G0W0 from r2SCAN predicts that β-tantalum oxide nitride (P2_1/c) (gap: G0W0, wavelength: 589, thickness: 500) has a calculated G₀W₀ quasiparticle gap to which the spectrum is aligned of 3.04 eV. Experiment gives TaON (P21/c) a band gap of 2.5 eV (approximate value).